Task: estimate the DFT-r2SCAN result for the complex formed by arsenic-site carbon and gallium-site beryllium (CAs–BeGa) in CuAu-I ordered InGaAs₂ (ordered alloy structure).
Answer: lowest energy found relative to the nearest pair (charge -2, 4.84 Å apart) -0.21 eV and lowest energy found relative to the nearest pair (charge -2, 5.01 Å apart) -0.20 eV

Q: What does DFT-r2SCAN give for Ag1 Ca1 Y1 Zn1 (100) in P4mm, tetragonal (a half-occupied layer of AgZn termination above CaY)?
A: The work function is 3.5 eV.